compound; symmetry; case; method; electron affinity χ [eV]
Sc3InAlN5; Cm; (010) surface, 6.7 Å film; r2SCAN; 2.14